Simulation summary

Compound	Space group	Functional	Result
hafnium selenide (HfSe<sub>4</sub>)	P4/mcc, No. 124	PBEsol	elastic constant C33 102.0 GPa; elastic constant C44 22.93 GPa; highest zone-centre vibration of the computed cell 234.0 cm⁻¹; Poisson's ratio (Hill average) 0.154; longitudinal speed of sound in a polycrystal 3.454 km/s; transverse speed of sound in a polycrystal 2.209 km/s
Zr-Ir-Rh-Zn compound Zr<sub>3</sub>IrRh<sub>2</sub>Zn<sub>3</sub>	P-62m, No. 189	PBEsol	elastic constant C33 157.2 GPa; elastic constant C44 66.51 GPa; Poisson's ratio (Hill average) 0.370; longitudinal speed of sound in a polycrystal 4.745 km/s; transverse speed of sound in a polycrystal 2.153 km/s; elastic Debye temperature 284.9 K
Sc2InAlC	P4/mmm	PBEsol	elastic constant C33 202.1 GPa; elastic constant C44 98.69 GPa; Poisson's ratio (Hill average) 0.195
Zr2PdGa	P4/mmm	HSE06	elastic constant C33 188.6 GPa; elastic constant C44 66.62 GPa; Poisson's ratio (Hill average) 0.371
TiPdSi	P-62m	PBEsol	elastic constant C33 242.1 GPa; elastic constant C44 112.8 GPa; Poisson's ratio (Hill average) 0.291; longitudinal speed of sound in a polycrystal 6.554 km/s; transverse speed of sound in a polycrystal 3.557 km/s; elastic Debye temperature 484.5 K
Hf<sub>6</sub>NO	P-31c, No. 163	PBEsol	elastic constant C33 272.2 GPa; elastic constant C44 93.28 GPa; Poisson's ratio (Hill average) 0.281
ordered ZnSe<sub>0.5</sub>Te<sub>0.5</sub>	I-42d, No. 122	PBEsol	elastic constant C33 79.46 GPa; elastic constant C44 35.74 GPa; Poisson's ratio (Hill average) 0.302; longitudinal speed of sound in a polycrystal 4.065 km/s; transverse speed of sound in a polycrystal 2.163 km/s; elastic Debye temperature 245.9 K
AlTi<sub>4</sub>CN<sub>2</sub>	P6<sub>3</sub>/mmc, No. 194	PBEsol	elastic constant C33 365.1 GPa; elastic constant C44 152.3 GPa; Poisson's ratio (Hill average) 0.205
silver arsenide (Ag<sub>8</sub>As)	I4/mmm, No. 139	PBEsol	elastic constant C33 129.9 GPa; elastic constant C44 47.55 GPa; Poisson's ratio (Hill average) 0.390; longitudinal speed of sound in a polycrystal 3.845 km/s; transverse speed of sound in a polycrystal 1.635 km/s; elastic Debye temperature 214.7 K
Y-Pd-Sn compound YPdSn	P-62m, No. 189	HSE06	elastic constant C33 126.6 GPa; elastic constant C44 61.45 GPa; Poisson's ratio (Hill average) 0.297
La4Sn2O	I4/mmm	PBEsol	elastic constant C33 79.96 GPa; elastic constant C44 16.21 GPa; Poisson's ratio (Hill average) 0.329; longitudinal speed of sound in a polycrystal 3.822 km/s; transverse speed of sound in a polycrystal 1.930 km/s; elastic Debye temperature 210.7 K
Ga-Sn-Bi compound GaSn<sub>2</sub>Bi	I-42d, No. 122	PBEsol	elastic constant C33 59.10 GPa; elastic constant C44 22.95 GPa; Poisson's ratio (Hill average) 0.307; longitudinal speed of sound in a polycrystal 3.192 km/s; transverse speed of sound in a polycrystal 1.685 km/s; elastic Debye temperature 174.1 K
bismuth telluride (Bi<sub>8</sub>Te<sub>3</sub>)	R-3m, No. 166	r2SCAN+rVV10	elastic constant C33 37.96 GPa; elastic constant C44 25.42 GPa; Poisson's ratio (Hill average) 0.266
BaRh2GaAs	I4mm	PBEsol	elastic constant C33 68.22 GPa; elastic constant C44 49.93 GPa; Poisson's ratio (Hill average) 0.243; longitudinal speed of sound in a polycrystal 4.065 km/s; transverse speed of sound in a polycrystal 2.368 km/s; elastic Debye temperature 286.0 K
Mn-Al compound MnAl<sub>5</sub>	P6<sub>3</sub>22, No. 182	PBEsol	elastic constant C33 250.3 GPa; elastic constant C44 81.67 GPa; Poisson's ratio (Hill average) 0.235; longitudinal speed of sound in a polycrystal 7.781 km/s; transverse speed of sound in a polycrystal 4.580 km/s; elastic Debye temperature 624.9 K
Ba-Mg-Au-Ga compound BaMgAu<sub>2</sub>Ga	I-4m2, No. 119	PBEsol	elastic constant C33 79.28 GPa; elastic constant C44 26.20 GPa; Poisson's ratio (Hill average) 0.364; longitudinal speed of sound in a polycrystal 3.104 km/s; transverse speed of sound in a polycrystal 1.437 km/s; elastic Debye temperature 168.7 K
barium iron rhodium arsenide (BaFeRhAs<sub>2</sub>)	I-4m2, No. 119	PBEsol	elastic constant C33 103.6 GPa; elastic constant C44 41.76 GPa; Poisson's ratio (Hill average) 0.270; longitudinal speed of sound in a polycrystal 4.460 km/s; transverse speed of sound in a polycrystal 2.505 km/s; elastic Debye temperature 306.4 K
YGe<sub>2</sub>TaO<sub>8</sub>	I-4m2, No. 119	PBEsol	elastic constant C33 452.1 GPa; elastic constant C44 79.09 GPa; highest zone-centre vibration of the computed cell 880.4 cm⁻¹; Poisson's ratio (Hill average) 0.315; longitudinal speed of sound in a polycrystal 7.011 km/s; transverse speed of sound in a polycrystal 3.646 km/s
Ti-Rh-Cu compound Ti<sub>6</sub>RhCu	I4/mmm, No. 139	PBEsol	elastic constant C33 168.9 GPa; elastic constant C44 89.44 GPa; Poisson's ratio (Hill average) 0.314; longitudinal speed of sound in a polycrystal 6.002 km/s; transverse speed of sound in a polycrystal 3.125 km/s; elastic Debye temperature 419.7 K
Cd2GeSe4	I-42m	PBEsol	elastic constant C33 38.30 GPa; elastic constant C44 20.71 GPa; Poisson's ratio (Hill average) 0.301; longitudinal speed of sound in a polycrystal 2.966 km/s; transverse speed of sound in a polycrystal 1.581 km/s; elastic Debye temperature 174.1 K
SrMgAg	P4/nmm	PBEsol	elastic constant C33 46.63 GPa; elastic constant C44 18.90 GPa; Poisson's ratio (Hill average) 0.305; longitudinal speed of sound in a polycrystal 3.497 km/s; transverse speed of sound in a polycrystal 1.851 km/s; elastic Debye temperature 204.1 K
Sc2IrPt3	R-3m	r²SCAN	elastic constant C33 344.2 GPa; elastic constant C44 73.96 GPa; Poisson's ratio (Hill average) 0.319; longitudinal speed of sound in a polycrystal 4.774 km/s; transverse speed of sound in a polycrystal 2.460 km/s; elastic Debye temperature 317.9 K
Ca-Pt-Ga-Sn compound Ca<sub>3</sub>PtGa<sub>3</sub>Sn<sub>2</sub>	P-62m, No. 189	PBEsol	elastic constant C33 114.8 GPa; elastic constant C44 53.63 GPa; Poisson's ratio (Hill average) 0.255; longitudinal speed of sound in a polycrystal 4.109 km/s; transverse speed of sound in a polycrystal 2.358 km/s; elastic Debye temperature 278.6 K
copper antimonide (Cu<sub>8</sub>Sb)	I4/mmm, No. 139	PBEsol	elastic constant C33 186.4 GPa; elastic constant C44 64.60 GPa; Poisson's ratio (Hill average) 0.370; longitudinal speed of sound in a polycrystal 4.679 km/s; transverse speed of sound in a polycrystal 2.127 km/s; elastic Debye temperature 307.5 K
Zr-Au-In compound Zr<sub>3</sub>Au<sub>2</sub>In	P4/mmm, No. 123	PBEsol	elastic constant C33 188.1 GPa; elastic constant C44 83.99 GPa; Poisson's ratio (Hill average) 0.345; longitudinal speed of sound in a polycrystal 4.086 km/s; transverse speed of sound in a polycrystal 1.989 km/s; elastic Debye temperature 246.3 K
Zr2Ir2NiCuAl2	P-4m2	HSE06	elastic constant C33 209.4 GPa; elastic constant C44 60.91 GPa; Poisson's ratio (Hill average) 0.409
Zr4IrPt	P4/mcc	PBEsol	elastic constant C33 235.2 GPa; elastic constant C44 34.01 GPa; Poisson's ratio (Hill average) 0.394; longitudinal speed of sound in a polycrystal 4.313 km/s; transverse speed of sound in a polycrystal 1.801 km/s; elastic Debye temperature 224.8 K
Ta-V-W compound Ta<sub>2</sub>VW<sub>3</sub>	P4/mmm, No. 123	PBEsol	elastic constant C33 382.7 GPa; elastic constant C44 56.98 GPa; Poisson's ratio (Hill average) 0.376; longitudinal speed of sound in a polycrystal 4.583 km/s; transverse speed of sound in a polycrystal 2.046 km/s; elastic Debye temperature 274.1 K
yttrium cobalt germanide (Y<sub>2</sub>Co<sub>3</sub>Ge)	P6<sub>3</sub>/mmc, No. 194	PBEsol	elastic constant C33 232.6 GPa; elastic constant C44 48.40 GPa; Poisson's ratio (Hill average) 0.294; longitudinal speed of sound in a polycrystal 5.377 km/s; transverse speed of sound in a polycrystal 2.905 km/s; elastic Debye temperature 390.7 K
Ni-Ag-Cu-Al compound NiAgCu<sub>2</sub>Al<sub>6</sub>	P3m1, No. 156	PBEsol	elastic constant C33 238.7 GPa; elastic constant C44 52.18 GPa; Poisson's ratio (Hill average) 0.295; longitudinal speed of sound in a polycrystal 6.136 km/s; transverse speed of sound in a polycrystal 3.307 km/s; elastic Debye temperature 446.7 K
WPt12Cu3	P4/mmm	PBEsol	elastic constant C33 348.6 GPa; elastic constant C44 117.8 GPa; Poisson's ratio (Hill average) 0.347
calcium rhodium palladium germanide (Ca<sub>2</sub>RhPd<sub>3</sub>Ge<sub>4</sub>)	P-4m2, No. 115	HSE06	elastic constant C33 160.5 GPa; elastic constant C44 43.62 GPa; Poisson's ratio (Hill average) 0.327